rev-vdW-DF2 gives the 2D heterojunction of monolayer HfSe2 and polar α-In2Se3-structured monolayer In2S3 (1×1 polar layer strained to the 1×1 HfSe2 lattice, with its polarization and tetrahedrally coordinated side toward the overlayer) (remark: not checked against measurements) an interlayer binding energy of 18.08 meV/Å² and an interlayer spacing between the facing atomic planes of 2.990 Å.